Calculated properties

| Formula | Space group | System | Method | Remark | Calculated band gap [eV] |
|---|---|---|---|---|---|
| BaAg₂SiS₃Se | P1 | - | DFT-HSE06 | doubtful | 1.84 |
| CaBr₄ | P1̄ | - | DFT-r2SCAN | - | 2.16 |
| Mg₂SSe | R3̄m | biaxial ε∥ = -1%, (0001) plane | RS-DDH | - | 3.06 |
| inverse spinel magnesium gallate | Imma | - | HLE17 | - | 3.53 |
| Y₆Mg₂AlIn₃ | I4mm | - | DFT-HSE06 | - | 0.00 |
| Ti₃NbIn₂ | P4/mmm | at 10 GPa | DFT-HSE06 | - | 0.00 |
| NaAlAsH | P6₃mc | uniaxial [112̄0] strain of -1% | evGW@r2SCAN | - | 3.40 |
| La₂ScSi₂ | Immm | - | DFT-HSE06 | - | 0.00 |